crystal & space group & theory & computed minimum direct band gap [eV] \\
\hline
KAuTe & Pmma, orthorhombic & HSE06 & 2.16 \\